DFT results

* CaSn2SrZn2 [P3m1, trigonal], (11-20) facet, 7.0 Å slab: hybrid DFT (HSE06) E_vac − E_F 3.7 eV
* Al2C3N3Zr8 [P-3m1, trigonal], P_C defect (site 1 of 2), sublattice concentration 1/9: DFT (r2SCAN) electronic DOS in a window of about ±0.4 eV centered on the Fermi energy 0.292 states/eV per atom
* TaPt3Se8 [P-3m1], neutral Se vacancy (site 2 of 4), 36-atom cell: HSE06+D3(BJ) electronic DOS in a window of about ±0.4 eV centered on the Fermi energy 0.243 states/eV per atom
* Sc3RhGaAl2Sn2 [Amm2], (010) surface, 12.0 Å film: DFT (PBEsol) E_vac − E_F 3.8 eV
* CdO (cadmium monoxide) [Pmmn, orthorhombic]: evGW@r2SCAN (remark: doubtful: the k-mesh, or the interpolation on it, may be too coarse) computed largest eigenvalue gap in the neighborhood of the Fermi level 0.416 eV, computed ε(lowest unoccupied) − ε(highest occupied) 0.416 eV [measured: CdO (Fm-3m): optical gap = 2.2 eV]
* Fe2Ni3Pt3 [Pmmm, orthorhombic], neutral B_i defect, relative to the pure elements, supercell of 32 atoms: DFT (PBEsol) energy of formation 0.5 eV
* GaGeMn [I4/mmm, tetragonal], (001) facet, 11.5 Å slab: HSE12s magnetic moment per atom 1.4 μB/atom
* Au5PtSb6Sn6 [P1, triclinic], large pair separation: OFR2 (remark: doubtful) electronic DOS in a window of about ±0.4 eV centered on the Fermi energy 0.495 states/eV per atom
* Mo2RhTa3, slab cut parallel to the (010) plane, t_film ≈ 13 Å, surface ∥ parent {110}_cubic: hybrid DFT (HSE06) E_vac − E_F 4.9 eV
* GaMoNbTi [P4mm, tetragonal], Ge_Ga defect, sublattice concentration 1/8: rev-vdW-DF2 (remark: doubtful: it includes the strain energy of another functional's geometry) substitution energy 0.0 eV
* GeSiSn2 [I2_12_12_1, orthorhombic], P_Sn defect (next to 2 Ge and 2 Sn), sublattice concentration 1/16: DFT-LDA (remark: doubtful) substitution energy 0.4 eV
* Ga2MgPtSr [Imm2, orthorhombic], (100) facet, 4.4 Å slab: DFT (r2SCAN) E_vac − E_F 2.8 eV